{"formula": "Sc₃NiAl₃Si₂", "case": "(10-10) film, about 11 Å thick (on the ordered crystal's own axes)", "xc": "DFT (r2SCAN)", "D(E) averaged from about 0.2 eV below to about 0.2 eV above EF [states/eV per atom]": 0.304}
{"formula": "molybdenum(VI) oxide-II", "sg": "P2₁/m", "case": "gold substitutional on molybdenum (Au_Mo), 1 in 8", "xc": "DFT (LDA)", "total spin moment ms of the cell [μB]": 0.999, "maximum local spin moment [μB]": 0.668}